Q: What does r²SCAN+rVV10 give for the (10-1) surface of Ti2Te3 [P21/m] (ending in Te over Te and TiTe)?
A: The magnetic moment within the atomic spheres of the uppermost Ti atoms is 0.81 μ_B.

Q: What does r²SCAN with HSE06 band edges give for a vacancy on the Ag sublattice (VAg) in Ag4P2S7 [C2/c] (on the 8f position with (x, y, z) = (0.04, 0.22, 0.05))?
A: The trap level E_t − E_v (0/-1) is 0.12 eV and the trap depth E_c − E_t (0/-1) is 2.78 eV.

Q: What does r2SCAN give for the (110) surface of AgAlSeS [Cc] (ending in Ag over Se and, on the other side, ending in Se over Al)?
A: The mean E_surf is 0.44 J m⁻² and the mean tensile surface stress averaged over in-plane directions is 0.1 N/m.

Q: What does HSE06 give for a native Mg interstitial (Mg_{i}) in LiNbO3-type TiMgO3 [R3c] (remark: further charges may be stable)?
A: The trap level E_t − E_v (+2/+1) is 3.96 eV and the trap depth E_c − E_t (+2/+1) is 1.15 eV.

Task: estimate the r²SCAN+rVV10 result for BiSrF6 [R-3m].
Answer: μ_0M 0.086 T and spin polarisation P(E_F) 36 %

Task: estimate the r²SCAN+rVV10 with HSE06 band edges result for Ni on Sn's site in CdSnSbP [Cc].
Answer: trap level E_t − E_v (0/-1) 0.28 eV and trap depth E_c − E_t (0/-1) 0.31 eV

Q: What does r²SCAN+rVV10 give for GaCoBa [P21/m]?
A: The site-projected magnetic moment of Ba is -0.05 μ_B and the site-projected magnetic moment of Co is 1.55 μ_B.

Task: estimate the r²SCAN with HSE06 band edges result for a H interstitial defect (H_{i}) in TiMgCu2S4 [I-42m] (in the growth regime where the defect forms most readily).
Answer: defect formation energy ΔH_D,q (q = +1, E_F = E_V) 0.52 eV, defect formation energy ΔH_D,q (q = 0, E_F = E_V) 1.98 eV and defect formation energy ΔH_D,q (q = -1, E_F = E_V) 3.12 eV